r2SCAN predicts that SrAgAlF$_6$ (space group P$\bar{3}$1c, No. 163) has an E(VB) − E(VB−1) of 0.00 eV.